First-principles data

compound & system & theory & remark & ΔE‡_elec(gas) contribution to ΔG‡ (25 °C) [kJ/mol] & solvation part of ΔG$_{act}$ (continuum model, T = 25 °C) [kJ/mol] & ΔZPE‡ at 25 °C [kJ/mol] & thermal enthalpy component of the free energy barrier at 25 °C [kJ/mol] & activation entropy term −TΔS‡ at 25 °C [kJ/mol] \\
\hline
breaking of the Si-O bond in a cluster model of SiO$_2$, Si(OH)$_3$-OSi(OH)F$_2$, on reaction with F⁻ in the aqueous phase & 3 further explicit waters, etchant at 1 mol/L, associative path & ωB97M-V/SMD//B3LYP-D4 & this method missed its lab check & 16.0 & 15.7 & 3.0 & -2.2 & 4.7 \\